Calculated properties

* tetragonal ordered Ga1.5Al1.5N2P (P-4m2, tetragonal), Ge_P defect, 1 out of 8: r2SCAN substitutional energy 1.73 eV
* Pd4In3 (R-3), Al substituting for In, 1 in 12: PBEsol substitutional energy -0.74 eV
* α-yttrium dicarbide, Mo_Y defect, 1 out of 16: MS1 (remark: doubtful: it includes the strain energy of another functional's geometry) substitutional energy 4.10 eV
* trigonal Ba3SrNb2O9 (P-3m1, trigonal), Cr_Nb defect, 1 out of 4: HSE06 substitutional energy 5.54 eV
* trigonal RbAg3Se2 (P-3m1, trigonal), As_Se defect, 1 out of 12: SOGGA (remark: doubtful: it includes the strain energy of another functional's geometry) substitutional energy 1.97 eV
* hexagonal Zr5NiSb3 (P63/mcm, hexagonal), Sc_Zr defect (8-fold site), 1 out of 20: HSE06 substitutional energy 0.06 eV
* TlCuPSe3 (P21/c), In substituting for Tl, 1 in 8: LDA (remark: doubtful: it includes the strain energy of another functional's geometry) substitutional energy 0.21 eV
* orthorhombic Ca2AgZn3Sn4 (C222, orthorhombic), Pb_Sn defect (site 2 of 3), 1 out of 12: r2SCAN-L (remark: doubtful: it includes the strain energy of another functional's geometry) substitutional energy 0.22 eV